First-principles data

r2SCAN gives CoAuIn2Al2 [R-3m] a density of states within about 0.2 eV of the Fermi level of 0.490 states/eV per atom.

r2SCAN predicts that a neutral Zr vacancy in ZrGa3 [C2/m] (32-atom cell, Zr-rich) (remark: doubtful: it includes the strain energy of another functional's geometry) has a formation energy of 2.82 eV.

PBEsol gives the neutral Al_Y defect in LaYAl2O6 [R32] (40-atom simulation cell, with respect to the elemental phases) a formation energy of 4.24 eV.

r2SCAN gives the (11-20) surface of In3Al2P2As3 [R3m] (4.1 Å film) an ionization energy of 5.71 eV.

LDA predicts that the O_N defect (site 4 of 4) in Sc2InN3 [P-3m1] (4.17% O doping) has a lattice constant a of 3.183 Å, a lattice constant c of 15.53 Å, a mean distance from the doped site to its 6 nearest neighbours of 2.333 Å and a change in volume per atom of -0.106 %.

PBEsol gives L10 NiPt [P4/mmm] a resistivity times mean free path, ρλ (mean over directions) of 4.772 10⁻¹⁶ Ω m², a resistivity times mean free path, ρλ (in the basal plane) of 4.756 10⁻¹⁶ Ω m² and a resistivity times mean free path, ρλ (along c) of 4.805 10⁻¹⁶ Ω m².

PET-OMAD-S (machine-learned potential) gives MgZn3Ge4Te12 [Pm] a formation energy of -0.12 eV/atom.

PBE+D3 gives the Al_Mg defect in MgSiO3 [C2/m] (1 in every 6 substituted) (remark: doubtful: it includes the strain energy of another functional's geometry) a substitution energy of 2.26 eV.

PBEsol gives the (100) surface of MoRuNi [C2/m] (9.3 Å film) a work function of 4.53 eV.

PET-OMat-S (machine-learned potential) predicts that Ga2B2SbP3 [Fmm2] has a formation energy of -0.03 eV/atom.

PBEsol predicts that the FeNiTe2(11-20) surface [P-3m1] (7.8 Å thin film) (remark: doubtful) has a density of states within about 0.2 eV of the Fermi level of 0.855 states/eV per atom.

PBEsol predicts that a (100) thin film of Ga2O3 (~12 Å thick, outermost Ga replaced by Al) has a mean distance to the nearest neighbour of 1.856 Å, a height between the outermost atoms of 9.873 Å and a distance from a replaced site to the nearest atom of the rest of the film of 1.810 Å.

PET-OMat-S (machine-learned potential) predicts that VFe2Al [Fm-3m] has a volume of 11.6 Å³/atom.

PBE gives the Zr2Si(101) surface [I4/mcm] (8.2 Å thin film) a density of states within about 0.2 eV of the Fermi level of 0.854 states/eV per atom.

LDA gives the neutral V_Se defect (next to 3 Ta) in TaSnSe4 [P-3m1] (24-atom simulation cell) a density of states within about 0.4 eV of the Fermi level of 0.289 states/eV per atom.

PET-OMAD-S+D3(BJ) (machine-learned potential) predicts that Ag6BiSbSe6 [R3] has a formation energy of -0.06 eV/atom.